transition-state theory on rev-vdW-DF2//r2SCAN+rVV10 gives H2 adsorbed on methylated amorphous SiO2 (a model of SiOCH), with 2.8 Si-CH3 and 1.4 OH per nm², carrying the product of O-H* + Ru(EtCp)(NC4H4) → O-Ru(EtCp)* + pyrrole (at a gas pressure of 10 Pa, in a 1.45 nm² simulation cell) (remark: not checked against measurements; one patch of a glass that a learned potential made; the reference surface relaxed to a lower form; the slab may have a lower form) a log10 of the equilibrium fractional coverage by the intact molecule, ignoring reactions (250 °C) of -6.5.